YLuAl2O6 in #164, +1% strain applied along the [1-100] axis | TASK | calculated E_g 5.68 eV
BaBiSeS in #160 | r²SCAN | formation energy -1.17 eV atom⁻¹
CH7N7O4 in Pc, +1.5% biaxial strain in the (001) plane | HSE06+D3 | calculated E_g^dir 4.008 eV | strain energy per atom -0.052 meV per atom | mean biaxial stress (tension positive) 0.172 GPa
C2N4O4Se3 in #15 | DFT-LDA | average electron effective mass 2.21 m_e